We ran LAK on Rh2O3(II)-type diindium trioxide and found that its calculated Eg^dir is 1.629 eV. As measured, In2O3 (Ia-3) has a band gap of 2.6 eV.

When WMo3S8 (No. 25) is calculated with GFN1-xTB (tight binding) (remark: doubtful: it relaxed to a cell whose proportions differ from the given one's by over 8%), the calculated Eg^dir is 1.248 eV.

When Rb2Au2I5Cl (No. 8) (under biaxial strain of -3% in the (100) plane, other dimensions fixed) is calculated with DFT (PBEsol) (remark: doubtful: the gap is so narrow that the bands may be inverted), the conduction-band effective mass is 0.08 mₑ.

When InAlPAs (No. 160) is calculated with DFT (PBEsol), the unit-cell edge length a is 4.075 Å, the lattice constant c is 20.10 Å, the ρ_calc is 4.270 g/cm3, the average distance from each atom to its closest neighbor is 2.472 Å, the minimum first-shell distance around As is 2.445 Å and the maximum first-shell As–neighbour separation r_max is 2.567 Å.

When ScAlN2 (R-3m) (at 12 GPa) is calculated with MACE-MPA-0+D3(BJ) (machine-learned potential), the atomic volume is 9.3 Å3/atom.

When Sr2FeTaO6 (No. 123) (uniaxial [100] strain of +1.6%, laterally clamped) is calculated with DFT (PBEsol), the density of electronic states g(E) within roughly 0.2 eV on either side of the Fermi level is 0.278 states/eV per atom, the degree of spin polarisation around EF is -42.14 %, the highest spin moment of any atom is 3.131 μB, the E_strained − E_unstrained is 3.100 meV/atom and the uniaxial stress (+ tensile, − compressive) is 5.122 GPa.

We ran DFT (r2SCAN) on rutile tin(IV) oxide and found that its E_f is -1.90 eV/atom. Experimentally, it has a formation enthalpy of -580.7 kJ/mol, or -2.006 eV/atom (tetragonal, 298 K).

When Ag5As (No. 155) is calculated with DFT (PBEsol), the E_f is 0.06 eV/atom.

When Hf2ZrS6 (No. 12) ((001)-plane biaxial strain: -3%) is calculated with PBE+D3(BJ), the unit-cell edge length a is 12.70 Å, the b-axis lattice constant is 3.507 Å, the lattice constant c is 8.636 Å, the ρ_calc is 5.693 g/cm3, the average distance from each atom to its closest neighbor is 2.523 Å and the minimum first-shell distance around S is 2.518 Å.

We ran DFT (r2SCAN) on PbSi3C2Ge2 (P3m1) and found that its density of electronic states g(E) within roughly 0.2 eV on either side of the Fermi level is 0.192 states/eV per atom.

When Cd2SeTe (R-3m) is calculated with DFT (LDA), the density of electronic states g(E) within roughly 0.2 eV on either side of the Fermi level is 0.314 states/eV per atom and the average Fermi velocity is 4.883 10⁵ m/s.

When TiSi5C6 (No. 156) is calculated with DFT (PBEsol), the C33 is 482.0 GPa, the C44 is 26.62 GPa and the polycrystalline Poisson's ratio ν (Hill average) is 0.321.

We ran DFT (PBEsol) on hcp cobalt metal (No. 194) and found that its ρ_calc is 9.472 g/cm3, its average distance from each atom to its closest neighbor is 2.435 Å, its unit-cell edge length a is 2.454 Å, its lattice constant c is 3.961 Å and its mean distance d_avg of the 12 nearest atoms from the Co site is 2.445 Å. As measured, Co (P63/mmc) has a density of 8.71 g/cm³ (hcp, 298 K) and a = 2.502, c = 4.061 Å (α, hcp, 298 K).

We ran optB88-vdW on Ge9SnSi2 (No. 8) (+1.5% uniaxial strain parallel to [010]) and found that its atomic volume is 24.7 Å3/atom.

We ran WC on Hf2ZrC3 (No. 139) and found that its E_f is -1.04 eV/atom.

When NaSr2LaTi4O12 (P-42m) (-1.6% biaxial strain in the (001) plane) is calculated with PET-OMat-S (machine-learned potential), the E_strained − E_unstrained is 5.782 meV/atom and the ⟨σ∥⟩ (tension positive) is -4.918 GPa.

We ran DFT (PBE) on WTiV2O8 (No. 6) and found that its minimum first-shell distance around W is 1.893 Å and its maximum first-shell W–neighbour separation r_max is 2.016 Å.

We ran GW (G0W0 from PBE) on In2SeS (No. 187) and found that its calculated VBM–CBM gap is 1.09 eV.

When RuNiAl2 (No. 123) (+3% shear, axes [100] and [001]) is calculated with DFT (PBE) (remark: without LO-TO splitting), the highest phonon wavenumber at q = 0 (without LO–TO splitting) is 374 1/cm.

We ran DFT (PBEsol) on InAlPSb (No. 25) (+2.4% uniaxial strain parallel to [001]) and found that its E_strained − E_unstrained is 2.661 meV/atom and its uniaxial stress (+ tensile, − compressive) is 1.356 GPa.

We ran PET-OMAD-S+D3(BJ) (machine-learned potential) on Ga3Al4As7 (No. 160) (R3m ordering, 29% unlike pairs) and found that its bulk modulus K is 71 GPa.

When wurtzite magnesium monoxide (No. 186) ((11-20)-plane biaxial strain: +3%) is calculated with DFT (PBE), the softest optical mode frequency at q = 0 (negative if unstable) is 171.0 1/cm and the relative permittivity εr (electronic contribution, averaged over directions) is 3.060. In the lab, unstrained MgO (Fm-3m) shows an electronic permittivity of 3 (from n squared).

When Mg6As2BiSb (No. 42) is calculated with DFT (PBE), the unit-cell edge length a is 8.845 Å, the b-axis lattice constant is 9.363 Å, the lattice constant c is 13.24 Å, the ρ_calc is 3.794 g/cm3 and the average distance from each atom to its closest neighbor is 2.758 Å.

We ran DFT (r2SCAN) on RhO2 (rhodium(IV) oxide) (No. 141) and found that its density of electronic states g(E) within roughly 0.2 eV on either side of the Fermi level is 0.737 states/eV per atom.